First-principles data

1. ScSbSe2Te in R3m, +1.5% uniaxial strain along [1-100]: HSEsol computed band gap 0.70 eV